1. NaAgBr<sub>2</sub> [R-3m, No. 166]: PBE shear modulus μ 8.1 GPa, Young's modulus 22 GPa
2. NpP<sub>2</sub> [I4mm, No. 107]: r²SCAN shear modulus μ 54 GPa, Young's modulus 131 GPa